First-principles data

formula	space group	system	theory	remark	result
(001)-oriented CF-type calcium monoaluminate surface	-	-	band alignment in G0W0 (on r2SCAN's bands)	about 2.4 eV less on a face of like energy	ionisation energy by G0W0 at the most stable face 8.67 eV; electron affinity by G0W0 at the most stable face 0.29 eV
triclinic Al3La5O18Ti3	P-1	element: Cu	HSE06	-	mean binding energy of Cu in the voids -2.32 eV; swelling on filling with Cu 1.1 %; calculated band gap once filled with Cu 0.47 eV
cubic MgPdSn	F-43m	-	r²SCAN	-	bulk modulus 87 GPa
NbFeSn	P-62m	(11-21) surface	r²SCAN	-	surface energy 1.27 J/m2
cubic barium metastannate	Pm-3m	-	PBEsol	-	formation energy -2.30 eV/atom
NiCuBi2	P-3m1	(01-11) surface, no spin	r²SCAN	-	work function 4.26 eV
orthorhombic GaNaO6Ti2	Cmcm	-	r2SCAN+rVV10	-	formation energy -2.84 eV/atom
RbTa8C4Se8	P-3m1	(0001) surface, slab: large	the study of adsorption in BEEF-vdW (on RPBE's structures)	-	spread of the adsorption energy of O over BEEF-vdW's ensemble 0.13 eV
rhombohedral rubidium hexafluoroantimonate	R-3	-	r²SCAN	-	shear modulus 10 GPa; Young's modulus 26 GPa
(010)-oriented orthorhombic ErS3TlZn surface	Cmcm	-	r2SCAN+rVV10	4f levels left out	semilocal ionisation energy 4.75 eV; semilocal electron affinity 2.10 eV
monoclinic I2S2Ta	C2/m	-	G0W0 with spin-orbit coupling	-	calculated band gap 2.59 eV
Sc3TaC4	Pm-3m	-	r²SCAN	-	formation energy -0.54 eV/atom
monoclinic Ba3FeMo2O12	C2/c	-	r2SCAN+U	-	density 4.80 g/cm³; energy above competing phases 61 meV/atom
rhombohedral Cl3LiMg	R3c	-	r2SCAN+rVV10	-	formation energy -2.17 eV/atom
orthorhombic BaLa2O4	Cmcm	ion: Cu, by: interstitial, directions: 1	a learned potential (on structures that it relaxed and DFT didn't)	-	migration barrier for interstitial Cu along the easiest path, by a learned potential 2.24 eV
cubic LuPd7	Fm-3m	-	r²SCAN	-	bulk modulus 165 GPa
Nb7V8AsO32	P1	-	r2SCAN+U	-	calculated band gap 1.00 eV
(31-2)-oriented monoclinic BiO3Y3 surface	C2/m	-	r²SCAN	-	ionization potential 4.05 eV
orthorhombic BBeIr2Sr	Fdd2	neutral Be vacancy (VBe), Be-rich conditions	r²SCAN	-	formation energy 2.30 eV
(110)-oriented cubic Fe11Si5 surface	Pm-3m	slab: large	RPBE	-	adsorption energy of COOH by RPBE -1.07 eV; adsorption energy of HCOO by RPBE -1.30 eV; adsorption energy of COOH less that of HCOO by RPBE 0.23 eV
Hf3Te4	P63/m	-	r2SCAN+rVV10	-	magnetic moment 0.00 μB/atom
KLiTa4Te3	P4/mmm	-	r²SCAN	-	magnetic moment 0.00 μB/atom
tetragonal Ca3O4Y	P4/mmm	-	r²SCAN	-	density 4.13 g/cm³; energy above competing phases 66 meV/atom; cohesive energy 5.87 eV/atom; states at Fermi level 0.15 per eV per atom
(110)-oriented tetragonal C2Mo4Ni surface	I4/mmm	nonmagnetic calculation	r²SCAN	-	work function 4.54 eV